Crystal & Space group & Case & Theory & Remark & Result \\
\hline
MnNi4 & C2/m, No. 12 & - & r²SCAN & - & cell volume per atom 11.3 Å³ per atom \\
BaPdS2 (110) surface & Cmcm, No. 63 & 5.7 Å thick & HSE06 & - & nearest-neighbor distance averaged over all atoms 2.548 angstrom; film thickness (nucleus to nucleus) 3.724 angstrom; shortest nearest-neighbor distance 2.350 angstrom \\
YZn2Ga2 & I4/mmm, No. 139 & - & HSEsol & doubtful: differences from other cells or methods may come from unequal k-meshes, smearings or other settings & electronic density of states near the Fermi level (within about 0.4 eV) 0.196 states/eV per atom \\
Mn2Ge (001) surface & I4/mmm, No. 139 & 12.3 Å thick & PBEsol & - & surface energy per unit area 1.09 J/m^2 \\